Calculated properties

MACE-MPA-0 (machine-learned potential) run on Ni5PtSi3 [Amm2, No. 38] finished: formation energy per atom = -0.53 eV/atom
TPSS run on ordered Hf0.25Zr0.75Se1.5Te0.5 [P3m1, No. 156] (remark: doubtful: it includes the strain energy of another functional's geometry) finished: formation energy per atom = -1.27 eV/atom